Calculations on K4SSe in P4/mmm with PET-MAD-S 1.6 (machine-learned potential) yield a bulk modulus B of 19 GPa.
Calculations on L12 TiAl3 in Pm-3m (+3% shear strain between [110] and [001]) with PBEsol (remark: without LO-TO splitting) yield a highest optical phonon frequency at Γ of 361 cm^-1.
Calculations on Si4GeSn3 in R3m, No. 160 (+2% biaxial strain in the (0001) plane) with GFN1-xTB (tight binding) yield a mean atomic volume of 27 Å^3/atom.
With PBEsol, we obtain for RbLiAg2Te2 in P-3m1, No. 164 (remark: doubtful) a direction-averaged optical dielectric constant of 8.727 and a mean long-wavelength refractive index of 2.954.
Calculations on TaB in Cmcm with revTPSS yield a density of electronic states g(E) within roughly 0.2 eV on either side of the Fermi level of 0.212 states/eV per atom and an average Fermi velocity of 6.572 10⁵ m/s.
Calculations on MgGaAl in I4mm, No. 107 with PET-MAD-S 1.6 (machine-learned potential) (remark: without LO-TO splitting) yield a highest optical phonon frequency at Γ of 239 cm^-1.
With HSE06, we obtain for BaSr2ZrSn2O9 in P3m1, No. 156 an average electron effective mass of 0.34 mₑ.
Calculations on SrAg2Au2 in I4/mmm, No. 139 with r²SCAN yield a ρ(300 K) of 13 μΩ-cm.
With PBEsol, we obtain for TaW2MoN4 in Amm2, No. 38 a bulk modulus B of 384 GPa.
With r²SCAN, we obtain for K2Li2PbO4 in C2/m, No. 12 a theoretical electronic band gap of 2.2 eV.
Calculations on SiSTe in P2_1/c, No. 14 with r²SCAN+D3(BJ) (remark: doubtful) yield a hole conductivity effective mass (directional harmonic mean) of 1.428 mₑ.
With PBEsol, we obtain for Sr2OBrI in C2/m, No. 12 a theoretical electronic band gap of 3.5 eV.